Formula & Symmetry & Case & Theory & Remark & Result \\
\hline
Ga$_{2}$Al$_{2}$PAs$_{3}$ & Pmm2 & V$_\text{Ga}$[0] (next to 2 As and 2 P), calculated in a cell of 32 atoms & HSEsol & doubtful & total magnetization of the cell 1 μ_B \\
BaPdZnAl & R3m & - & optB88-vdW & - & mean density of states in a window of roughly ±0.4 eV centred on E$_{F}$ 0.725 states/eV per atom \\
NiTi$_{2}$O$_{5}$ & Cmcm & (001) surface, t$_{film}$ = 14.8 Å & LDA+U & doubtful: it includes the strain energy of another functional's geometry & γ$_{surf}$ 1.8 J/m² \\
stannite Cu$_{2}$ZnSiTe$_{4}$ & - & As$_\text{Zn}$, site fraction 1/4 & r²SCAN+rVV10 & - & substitutional energy 2.5 eV \\
Ba$_{5}$Ca & Amm2 & (010) surface, t$_{film}$ = 6.4 Å & r²SCAN & doubtful: the cells may differ in a second way, such as a distortion that only some of them made, so their differences needn't come from the stated change & mean density of states in a window of roughly ±0.2 eV centred on E$_{F}$ 1.699 states/eV per atom \\
W$_{2}$Se$_{3}$Te & Pm & sheet, 1L & r²SCAN+D3(BJ) & - & average nearest-neighbor distance 2.575 Å; thickness d from the bottommost to the topmost atom 3.746 Å; a-axis length 3.326 Å; b-axis lattice constant 6.066 Å \\
NbNi & P4/mmm & (110) surface, t$_{film}$ = 3.8 Å & DFT-LDA & doubtful: it includes the strain energy of another functional's geometry & γ$_{surf}$ 2.4 J/m² \\
CrRh & P4/mmm & (110) surface, 5.5 Å film & r²SCAN+rVV10 & - & magnetic moment 1.8 μB/atom \\
Ta$_{2}$RuPt & I4/mmm & (100) surface, t$_{film}$ = 4.0 Å & r²SCAN & - & E$_{vac}$ − E$_{F}$ 4.3 eV \\
Zn$_{2}$Cd$_{4}$S$_{5}$Se & P1 & - & AM05 & - & hole conductivity effective mass (directional harmonic mean) 0.311 mₑ; E$_{mix}$ (ref. Zn$_{6}$S$_{5}$Se and Cd$_{6}$S$_{5}$Se, both C222) 6.808 meV/atom \\
K$_{2}$TlAsCl$_{6}$ & R3 & - & HSE & - & calculated largest eigenvalue gap in the neighborhood of the Fermi level 2.944 eV; calculated electronic gap between occupied and empty levels 2.944 eV \\
WPt$_{3}$Ni & C2/c & - & SevenNet-0 (machine-learned potential) & - & volume per atom 15 A^3/atom \\